First-principles data

According to PBEsol+D3, a neutral vacancy on the N sublattice (V$_{\mathrm{N}}$) in ZnGeN$_{2}$ (No. 166) (28-atom simulation cell, with respect to the elemental phases) (remark: doubtful: it includes the strain energy of another functional's geometry) has a formation energy of 2.25 eV.